Computed values

LiMgMn$_6$O$_8$ [Fm$\bar{3}$m, cubic] / r2SCAN meta-GGA / maximum atomic magnetic moment μ$_{max}$: 4.05 μB / magnetization: 0.69 T / absolute DOS spin polarization at E$_F$: 26 % / E(lowest non-FM order) − E(FM): -57 meV per magnetic atom
NiAg$_7$OF [P$\bar{3}$m1, trigonal] / r2SCAN meta-GGA / maximum atomic magnetic moment μ$_{max}$: 1.49 μB / magnetization: 0.00 T / absolute DOS spin polarization at E$_F$: 0.0 % / E(lowest non-FM order) − E(FM): -38 meV per magnetic atom
MgVO$_4$H$_2$ [P2/c, monoclinic] / r²SCAN+D3 / maximum atomic magnetic moment μ$_{max}$: 0.80 μB / magnetization: 0.19 T / E(lowest non-FM order) − E(FM): 4.3 meV per magnetic atom
LiMnNiGe [F$\bar{4}$3m, cubic] / DFT (PBE) / maximum atomic magnetic moment μ$_{max}$: 3.50 μB / magnetization: 0.93 T / absolute DOS spin polarization at E$_F$: 100 % / E(lowest non-FM order) − E(FM): 198 meV per magnetic atom